[a model fitted to full electron-phonon transport (PBEsol, on bands fitted to HSE06's, with spin-orbit coupling)] trigonal ZnSrOTe (space group P3m1), carriers: holes: highest direction-averaged hole power factor (PF), modeled by a fit to full matrix elements = 3.7 μW/(cm K²)
[a model fitted to full electron-phonon transport (PBEsol, on bands fitted to HSE06's, with spin-orbit coupling)] chalcopyrite copper gallium sulfide (space group I-42d), carriers: both: highest direction-averaged hole power factor (PF), modeled by a fit to full matrix elements = 12 μW/(cm K²)
[a model fitted to full electron-phonon transport (PBEsol, on bands fitted to HSE06's, with spin-orbit coupling)] orthorhombic BeSiAs2 (space group Pmc21), carriers: holes: highest direction-averaged hole power factor (PF), modeled by a fit to full matrix elements = 27 μW/(cm K²)
[a model fitted to full electron-phonon transport (PBEsol, on bands fitted to HSE06's, with spin-orbit coupling)] cubic PtSiS (space group P213), carriers: both: highest direction-averaged hole power factor (PF), modeled by a fit to full matrix elements = 74 μW/(cm K²)
[a model fitted to full electron-phonon transport (PBEsol, on bands fitted to HSE06's, with spin-orbit coupling)] tetragonal BeHgTe2 (space group I-42d), carriers: holes: highest direction-averaged hole power factor (PF), modeled by a fit to full matrix elements = 16 μW/(cm K²)
[a model fitted to full electron-phonon transport (PBEsol, on bands fitted to HSE06's, with spin-orbit coupling)] hexagonal AlGaTeSe (space group P63mc), carriers: holes: highest direction-averaged hole power factor (PF), modeled by a fit to full matrix elements = 13 μW/(cm K²)
[a model fitted to full electron-phonon transport (PBEsol, on bands fitted to HSE06's)] rhombohedral aluminum carbide (remark: not converged): highest direction-averaged hole power factor (PF), modeled by a fit to full matrix elements = 19 μW/(cm K²)
[a model fitted to full electron-phonon transport (PBEsol, on bands fitted to HSE06's, with spin-orbit coupling)] trigonal AlGa3TeSe3 (space group P3m1), carriers: holes: highest direction-averaged hole power factor (PF), modeled by a fit to full matrix elements = 5.4 μW/(cm K²)
[a model fitted to full electron-phonon transport (PBEsol, on bands fitted to HSE06's, with spin-orbit coupling)] Be4Te3S (space group I-42m), carriers: holes: highest direction-averaged hole power factor (PF), modeled by a fit to full matrix elements = 22 μW/(cm K²)
[a model fitted to full electron-phonon transport (PBEsol, on bands fitted to HSE06's, with spin-orbit coupling)] tetragonal BeCd2HgTe4 (space group P-4m2), carriers: holes: highest direction-averaged hole power factor (PF), modeled by a fit to full matrix elements = 8.1 μW/(cm K²)
[a model fitted to full electron-phonon transport (PBEsol, on bands fitted to HSE06's, with spin-orbit coupling)] ZnBe3Se4 (space group P63mc), carriers: holes: highest direction-averaged hole power factor (PF), modeled by a fit to full matrix elements = 8.2 μW/(cm K²)
[a model fitted to full electron-phonon transport (PBEsol, on bands fitted to HSE06's)] hexagonal MoWS4 (space group P-6m2), carriers: holes: highest direction-averaged hole power factor (PF), modeled by a fit to full matrix elements = 28 μW/(cm K²)